First-principles data

Within DFT-r2SCAN, ZnNaGe (space group P2₁/c, No. 14) is found to have a bulk modulus K of 40 GPa.

Within DFT-HSE06, TmSm₃O₆ (space group R3̄, No. 148) (remark: 4f levels left out) is found to have a calculated smallest direct gap of 5.66 eV and a calculated E_gap with SO coupling of 5.61 eV.

The (010) surface plane of TaBaK₅P₄ (space group Cc, No. 9) was studied in DFT-r2SCAN, where its E_vac − E_VBM equals 1.9 eV.

The (101) surface plane of Zn₂Cd₂Te₃Se (space group C2, No. 5) was studied in r2SCAN+rVV10, where its E_vac − E_VBM equals 5.6 eV.